First-principles data

1. Sc2Ge2S5, sheet: DFT-PBEsol unit-cell edge length a 3.726 Å, distance between the outermost atomic planes 12.02 Å
2. YInAlGaO6 [R3], indium-site magnesium, 1-in-4 replacement: DFT-PBEsol unit-cell edge length a 5.259 Å, lattice parameter c 13.27 Å, average of the 6 shortest interatomic distances from the doping site 2.159 Å, change in cell volume per atom -0.760 %
3. Na2PdC2 [P-3m1], carbon-site boron, 1-in-12 replacement: DFT-r2SCAN unit-cell edge length a 4.460 Å, lattice parameter c 5.271 Å, avg. dopant–NN distance 1.395 Å, change in cell volume per atom 1.627 %
4. Li4TiO4 [Cmcm], Sc substituting for Ti, 1 in 4: DFT-PBE unit-cell edge length a 8.066 Å, unit cell dimension b 7.453 Å, lattice parameter c 6.202 Å, average of the 4 shortest interatomic distances from the doping site 1.986 Å, change in cell volume per atom 1.812 %
5. TiPtSi2 [Pmn21]: DFT-PBEsol unit-cell edge length a 4.026 Å, unit cell dimension b 5.575 Å, lattice parameter c 5.071 Å, density 8.726 g cm⁻³, nearest-neighbor distance averaged over all atoms 2.544 Å, closest atom–atom distance 2.524 Å
6. Ga2SeS [P3m1], gallium-site silicon (site 4 of 4), 1-in-16 replacement: PBE+D3(BJ) unit-cell edge length a 3.704 Å, lattice parameter c 15.54 Å, average of the 4 shortest interatomic distances from the doping site 2.270 Å, change in cell volume per atom -0.242 %
7. HfO2 (hafnium(IV) oxide), (100) film, ~8 Å thick: DFT-PBEsol unit-cell edge length a 5.018 Å, unit cell dimension b 5.040 Å, nearest-neighbor distance averaged over all atoms 1.989 Å, distance between the outermost atomic planes 7.248 Å
8. Ga3Al2Sb5 [Cm]: DFT-PBEsol unit-cell edge length a 7.516 Å, unit cell dimension b 4.342 Å, lattice parameter c 17.86 Å